K4In4AsP3 (P1)
functional: HSE06
energy of formation: -0.5 eV per atom

TaVPt2 (C2/m)
functional: r2SCAN+D3(BJ)
energy of formation: -0.6 eV per atom

In3Ga5As7Sb (Pm, #6)
functional: MACE-MPA-0+D3(BJ) (machine-learned potential)
energy of formation: -0.2 eV per atom

In3Ga2SbAs4 (Cm, #8)
functional: r2SCAN
energy of formation: -0.3 eV per atom

Bi2TeSe2 (Cm)
functional: r2SCAN+D3(BJ)
energy of formation: -0.4 eV per atom
measured: Bi2TeSe2 (R-3m): formation enthalpy = -128 kJ/mol

YNiGe2 (Cmcm, #63)
functional: SOGGA
remark: doubtful: it includes the strain energy of another functional's geometry
energy of formation: -0.8 eV per atom

Mg2Mo3O8 (P6_3mc, #186)
functional: r2SCAN
remark: doubtful: it includes the strain energy of another functional's geometry
energy of formation: -2.4 eV per atom

LaTa2Fe3 (P4/mmm, #123)
functional: PET-OMat-S (machine-learned potential)
energy of formation: 0.0 eV per atom

Ga3Al2N2P3 (Cm, #8)
functional: PET-OMat-S (machine-learned potential)
energy of formation: -0.5 eV per atom

Ni8CuAu (C2/m, #12)
functional: LDA
remark: doubtful: it includes the strain energy of another functional's geometry
energy of formation: 0.1 eV per atom

MgIr2Zn6 (R-3m)
functional: r2SCAN
energy of formation: -0.2 eV per atom

YNi2Al2 (I4/mmm)
functional: PBEsol
energy of formation: -0.6 eV per atom

Sn3Ge3Se4Te2 (Cm)
functional: AM05
remark: doubtful: it includes the strain energy of another functional's geometry
energy of formation: -0.3 eV per atom

Lu2Si2O7 (P2_1/c, #14)
functional: HSE06
energy of formation: -3.4 eV per atom

Zr2AuC (Cmcm)
functional: AM05
remark: doubtful: it includes the strain energy of another functional's geometry
energy of formation: -0.8 eV per atom

RbCuF3 (I4/mcm)
functional: PBEsol
energy of formation: -2.1 eV per atom

Fe5W3B8 (C2, #5)
functional: r2SCAN
energy of formation: -0.2 eV per atom

SrAg5Se4 (Immm, #71)
functional: LDA
remark: doubtful: it includes the strain energy of another functional's geometry
energy of formation: -0.4 eV per atom

Ge2Sn2Se3Te (Amm2, #38)
functional: HSE06
remark: doubtful: it includes the strain energy of another functional's geometry
energy of formation: -0.2 eV per atom

ScPdP (Pnma)
functional: BLYP
remark: doubtful: it includes the strain energy of another functional's geometry
energy of formation: -1.1 eV per atom

Ga2Te4Se (C2/m, #12)
functional: r2SCAN+D4
energy of formation: -0.3 eV per atom

FePd8 (I4/mmm, #139)
functional: SevenNet-l3i5 (machine-learned potential)
energy of formation: 0.0 eV per atom

TaW2Mo5 (P4_2/mmc, #131)
functional: HSE06
remark: doubtful: it includes the strain energy of another functional's geometry
energy of formation: -0.1 eV per atom

ScCuGa (Pnma, #62)
functional: AM05
remark: doubtful: it includes the strain energy of another functional's geometry
energy of formation: -0.5 eV per atom